First-principles data

1. silver bismuthate (AgBiO₃) (R-3, #148), +3.6% axial strain along [0001] at fixed cross-section: DFT (PBEsol) D(E) averaged from about 0.2 eV below to about 0.2 eV above E_F 0.749 states/eV per atom, total energy per atom referenced to zero strain 4.592 meV atom⁻¹, stress along the uniaxial loading direction (positive for tension) 2.820 GPa
2. TaNb₄N₅ (Amm2, #38), ε_biax = +0.8% in the (001) plane: DFT-LDA D(E) averaged from about 0.2 eV below to about 0.2 eV above E_F 0.107 states/eV per atom
3. Pb₂TiTaO₆ (P4/mmm, #123): vdW-DF-cx formation enthalpy -2.47 eV/atom
4. gadolinium cuprate (Gd₂CuO₄) (I4/mmm, #139): DFT (PBEsol) cell length a 3.858 Å, unit-cell edge length c 11.78 Å, crystallographic density D_x 8.370 g/cm^3, mean distance to the closest neighbouring atom 2.118 Å, shortest Gd–neighbor distance in the first coordination shell 2.260 Å, maximum first-shell Gd–neighbour separation r_max 2.260 Å [lab value: a = 3.89, c = 11.85 Å (tetragonal)]